Simulation summary

crystal	system	functional	remark	F 1s XPS binding energy referred to the vacuum level of the surface before adsorption and calibrated to a single measured peak [eV]
clean (0001) face of Al<sub>2</sub>O<sub>3</sub> in the alpha phase	F atom (bonded to B; one of 2 alike) of intact adsorbed BF3, surface concentration Γ = 0.73 nm⁻²	PBEsol ΔSCF on r2SCAN+rVV10 geometries	its lab check passed, but had no case like this; partly dissociated, with a bond stretched by over 18%	691.33
(101) surface of α-cristobalite SiO<sub>2</sub> with Si-CH<sub>3</sub> groups at a coverage of 4.9 nm⁻²	F atom (in C4F6; bonded to C; F-C 1.31 Å; one of 3 alike) of reacted hexafluorobutadiene (turned into C5H3F6 (with CH3 from the slab, on Si)), surface concentration Γ = 0.61 nm⁻²	HSE06 ΔSCF on r2SCAN+rVV10 geometries	its lab check passed, but had no case like this; other products may be lower	693.37